Calculated properties

formula & symmetry & functional & DOS at the Fermi level [per eV per atom] \\
\hline
NbMnP2 & Pnma & DFT-r2SCAN & 0.29 \\
Lu$_6$Zn$_{23}$ & Fm$\bar{3}$m & DFT-r2SCAN & 0.28 \\
GeNi$_4$Si & Pnma & DFT-r2SCAN & 0.22 \\
CaIn & Pm$\bar{3}$m & DFT-r2SCAN & 0.43 \\
Mg$_{14}$NbSb & Amm2 & DFT-r2SCAN & 0.40 \\
B$_4$HfNb & Immm & DFT-r2SCAN & 0.23 \\
La4AlSnO & Cmcm & DFT-r2SCAN & 0.73 \\
BiPd$_6$Se & R$\bar{3}$m & DFT-r2SCAN & 0.56 \\